First-principles data

Formula; Space group; System; Theory; Remark; Result
triclinic RbCdInI5Br; P1; -; MACE-MPA-0+D3(BJ) (machine-learned potential); doubtful: it relaxed to a cell whose proportions differ from the given one's by over 8%; formation enthalpy -1.10 eV/atom
trigonal Ti4Nb3Pt2; P-3m1; (0001)-oriented surface, 8.4-Å-thick slab; r²SCAN+SOC; -; work function φ 3.34 eV
B11 TiAg; -; (101)-oriented surface, 10.8-Å-thick slab; r²SCAN+SOC; -; calculated band gap Eg 0.00 eV
tetragonal LaZnAl2Si; I4mm; neutral La on the Al site (La_{Al}), 25-atom host supercell; DFT-r2SCAN; -; density of states N(E) averaged over approximately EF ± 0.4 eV 0.441 states/eV per atom